DFT results

We ran r²SCAN ΔSCF on r²SCAN+rVV10 geometries on an N atom (bonded to 2 C and Sn, and to Si of the surface; one of 2 alike) of intact adsorbed Sn(NMe2)4 on dehydrated a-SiO2 (strained, exposed Si sites, 1.4 free OH nm⁻²) (adsorbed at a surface density of 0.69 × 10¹⁴ per cm²) (remark: its lab check passed, but had no case like this; one small patch, and a learned potential made the glass; the surface is metastable, as it has a lower form) and found that its BE(N 1s) relative to E_vac of the surface prior to adsorption (single-line experimental calibration) is 405.05 eV. We ran PBEsol ΔSCF on r²SCAN+rVV10 geometries on an N atom (bonded to H and 2 C, and to Hf of the surface; donating an H bond to O) of intact adsorbed HNEt2 on hydroxylated monoclinic HfO2(-111) surface (2.3 terminal OH/nm², 2.3 bridging OH/nm²) (adsorbed at a surface density of 0.76 × 10¹⁴ per cm²) (remark: its lab check passed, but had no case like this) and found that its BE(N 1s) relative to E_vac of the surface prior to adsorption (single-line experimental calibration) is 404.37 eV. We ran r²SCAN ΔSCF on r²SCAN+rVV10 geometries on an N atom (in C7H11HfN; bonded to 2 C and Hf, and to Zr of the surface) of the adsorbed product of the step O-H* + O-Hf(C5H5)(NMe2)2* → (O)2Hf(C5H5)(NMe2)* + HNMe2 (earlier: HfCp(NMe2)3 binds at O-H and loses NMe2 as HNMe2) on hydroxylated m-ZrO2(001) at a bridging OH coverage of 7.5 nm⁻² (adsorbed at a surface density of 0.93 × 10¹⁴ per cm²) (remark: its lab check passed, but had no case like this; the product may have lower forms) and found that its BE(N 1s) relative to E_vac of the surface prior to adsorption (single-line experimental calibration) is 402.84 eV. We ran RPBE ΔSCF on r²SCAN+rVV10 geometries on an N atom (in NH; bonded to H, and to 3 Ir of the surface) of the adsorbed product of the step NH2* → NH* + H* (earlier: NH2 is adsorbed alone) on clean Ir(111) (adsorbed at a surface density of 0.98 × 10¹⁴ per cm²) (remark: the product may have lower forms) and found that its N 1s BE (vs. EF, one-point calibration to experiment) is 398.24 eV. We ran PBEsol ΔSCF on r²SCAN+rVV10 geometries on an N atom (bonded to C and Mo, and to Mo of the surface; one of 2 alike) of intact adsorbed Mo(NtBu)2(NMe2)2 on clean Mo(110) (adsorbed at a surface density of 0.65 × 10¹⁴ per cm²) (remark: its lab check passed, but had no case like this; at best metastable, as a reacted form is lower) and found that its N 1s BE (vs. EF, one-point calibration to experiment) is 397.05 eV. When a surface N atom (bonded to H and Si, and to In of the adsorbate; level with the adsorbate-free surface's top heavy atom) beside the adsorbed product of the step N-H* + InMe3 → N-InMe2* + CH4 on Si(100)-2×1 surface saturated with H–Si–Si–NH2 dimers, all oriented the same way within a row (adsorbed at a surface density of 0.85 × 10¹⁴ per cm²) is calculated with HSE06 ΔSCF on r²SCAN+rVV10 geometries (remark: its lab check passed, but had no case like this; the product may have lower forms), the BE(N 1s) relative to E_vac of the surface prior to adsorption (single-line experimental calibration) is 400.76 eV. We ran PBEsol ΔSCF on r²SCAN+rVV10 geometries on an N atom (bonded to 2 C and Zr) of intact adsorbed ZrCp(NMe2)3 on bare Ge(100), with buckled dimers (p(2×2)) (coverage 0.78 per nm²) (remark: its lab check passed, but had no case like this; less sure, as electrons probably drifted into a level that the hole pulls down) and found that its BE(N 1s) relative to E_vac of the surface prior to adsorption (single-line experimental calibration) is 404.09 eV. When an N atom (bonded to 2 H and N, and to Si of the surface) of intact adsorbed N2H4 on bare Si0.5Ge0.5(100), with buckled dimers (p(2×2)) (coverage 0.82 per nm²) is calculated with HSE06 ΔSCF on r²SCAN+rVV10 geometries (remark: one random arrangement of the alloy), the BE(N 1s) relative to E_vac of the surface prior to adsorption (single-line experimental calibration) is 407.00 eV. We ran PBEsol ΔSCF on r²SCAN+rVV10 geometries on a surface N atom (bonded to 2 Si, and to Si of the adsorbate; 0.2 Å below the adsorbate-free surface's top heavy atom) beside reacted SiF4 (split into F3Si (on N and Si) and F (on Si)) on clean (0001) surface of β-Si3N4 (adsorbed at a surface density of 0.67 × 10¹⁴ per cm²) (remark: its lab check passed, but had no case like this; the surface is metastable, as it has a lower form; other products may be lower) and found that its BE(N 1s) relative to E_vac of the surface prior to adsorption (single-line experimental calibration) is 404.28 eV and its N 1s core-level shift with respect to the substrate line is 1.47 eV. We ran HSE06 ΔSCF on r²SCAN+rVV10 geometries on a surface N atom (bonded to 3 Ga, and to C of the adsorbate; 0.1 Å below the adsorbate-free surface's top heavy atom) beside intact adsorbed W(CO)6 on bare GaN(10-10) surface (adsorbed at a surface density of 1.01 × 10¹⁴ per cm²) (remark: its lab check passed, but had no case like this; at best metastable, as a reacted form is lower) and found that its BE(N 1s) relative to E_vac of the surface prior to adsorption (single-line experimental calibration) is 402.91 eV and its N 1s core-level shift with respect to the substrate line is 1.12 eV. We ran PBEsol ΔSCF on r²SCAN+rVV10 geometries on a surface N atom (bonded to Al, and to Ti of the adsorbate; accepting an H bond from N; 0.1 Å below the adsorbate-free surface's top heavy atom) beside the adsorbed product of the step N-H* + TiCl4 → N-TiCl3* + HCl on AlN(10-10) with one NH2 on each surface Al atom and one H on each surface N atom (adsorbed at a surface density of 1.08 × 10¹⁴ per cm²) (remark: its lab check passed, but had no case like this; the product may have lower forms) and found that its BE(N 1s) relative to E_vac of the surface prior to adsorption (single-line experimental calibration) is 399.47 eV and its N 1s core-level shift with respect to the substrate line is -1.48 eV. When an N atom (in H3N2; bonded to H and N, and to 2 Ni of the surface) of the adsorbed product of the step N2H4 → NHNH2* + H* (N2H4 dissociates at a bond to H) on clean Ni(111) (adsorbed at a surface density of 1.20 × 10¹⁴ per cm²) is calculated with RPBE ΔSCF on r²SCAN+rVV10 geometries (remark: the product may have lower forms), the N 1s BE (vs. EF, one-point calibration to experiment) is 398.96 eV. When an added N atom (bonded to 3 Ti at 2.11 to 2.34 Å and 2 Hf at 2.14 to 2.17 Å; 1.4 Å outside the electrode's outer plane) at interstitial N (1.4 Å outside the electrode's outer plane) in a stack of monoclinic HfO2(001) between TiN(111) electrodes is calculated with r²SCAN ΔSCF (remark: atoms' shifts narrowly missed their lab check; one small model of the interface), the Fermi-level-referenced N 1s binding energy (calibrated with one measured line) is 397.33 eV and the shift in the nitrogen 1s binding energy from its average in the interior of the electrode in the structure without the defect is 0.25 eV. When an N atom (bonded to C and W) of intact adsorbed W(NtBu)2(NMe2)2 on amorphous Al2O3 with 7.2 OH per nm² (coverage 0.45 per nm²) is calculated with PBEsol ΔSCF on r²SCAN+rVV10 geometries (remark: its lab check passed, but had no case like this; one small patch, and a learned potential made the glass; the surface is metastable, as it has a lower form; at best metastable, as a reacted form is lower), the BE(N 1s) relative to E_vac of the surface prior to adsorption (single-line experimental calibration) is 402.93 eV. We ran PBEsol ΔSCF on r²SCAN+rVV10 geometries on an N atom (in C6H18N3Ti; bonded to 2 C and Ti; accepting an H bond from O; one of 3 alike) of the adsorbed product of the step O-H* + Ti(NMe2)4 → O-Ti(NMe2)3* + HNMe2 on hydroxylated (0001) surface of hexagonal La2O3 with 10.0 OH groups per nm² (adsorbed at a surface density of 0.83 × 10¹⁴ per cm²) (remark: its lab check passed, but had no case like this; one of several forms of this termination; the surface is metastable, as it has a lower form; the product may have lower forms; a little less sure, as it converged slowly) and found that its BE(N 1s) relative to E_vac of the surface prior to adsorption (single-line experimental calibration) is 401.40 eV. When an N atom (in C12H29N3Ta; bonded to C and Ta, and to Ti of the surface) of the adsorbed product of the step Ta(NtBu)(NEt2)3 → Ta(NtBu)(NEt2)2* + NEt2* on bare TiN(100) surface (adsorbed at a surface density of 0.86 × 10¹⁴ per cm²) is calculated with RPBE ΔSCF on r²SCAN+rVV10 geometries (remark: its lab check passed, but had no case like this; the product may have lower forms; the hole is probably overscreened in this small cell), the N 1s BE (vs. EF, one-point calibration to experiment) is 397.44 eV and the N 1s core-level shift with respect to the substrate line is 0.22 eV. When a surface N atom (bonded to 3 Ta, and to Mo of the adsorbate; 0.1 Å above the adsorbate-free surface's top heavy atom) beside the adsorbed product of the step N-H* + MoO2Cl2 → N-MoO2Cl* + HCl on θ-TaN(0001), with a full layer of NH in the places of the next N (adsorbed at a surface density of 1.12 × 10¹⁴ per cm²) is calculated with PBEsol ΔSCF on r²SCAN+rVV10 geometries (remark: its lab check passed, but had no case like this; an idealized termination; the program warned about the relaxation's electronic state; the slab is probably too thin, so it may be 0.4 eV off; the product may have lower forms), the N 1s BE (vs. EF, one-point calibration to experiment) is 396.90 eV and the N 1s core-level shift with respect to the substrate line is -1.32 eV. When an N atom (bonded to 5 Ta at 2.07 to 2.70 Å; 3.2 Å from the defect's centre; in the electrode's outer plane) at C on O's site (2.2 Å into the monoclinic HfO2(001) from the electrode's outer plane) in a stack of monoclinic HfO2(001) sandwiched between TaN(001) electrodes is calculated with LAK ΔSCF on r²SCAN geometries (remark: atoms' shifts narrowly missed their lab check; one small model of the interface; the stack has a lower, rebuilt form), the Fermi-level-referenced N 1s binding energy (calibrated with one measured line) is 397.25 eV and the shift in the nitrogen 1s binding energy from its average in the interior of the electrode in the structure without the defect is -0.39 eV.